Task: estimate the PET-OMAD-S (machine-learned potential) result for a (100)-oriented surface of Nb4N5 [No. 87] (13.7 Å slab).
Answer: specific surface energy 1.9 J/m^2

Task: estimate the PET-MAD-S 1.6 (machine-learned potential) result for a (110)-oriented surface of Tl2GeF6 (thallium hexafluorogermanate) [No. 225] (6.0 Å slab).
Answer: specific surface energy 0.2 J/m^2

Q: What does PET-OMat-S (machine-learned potential) give for the (001) surface of CoAl [P213] (4.5 Å film)?
A: The specific surface energy is 1.7 J/m^2.

Q: What does DFT-HSE06 give for a (100)-oriented surface of Mn3Co4Ga [No. 139] (7.9 Å slab) (remark: doubtful: it includes the strain energy of another functional's geometry)?
A: The specific surface energy is 1.2 J/m^2.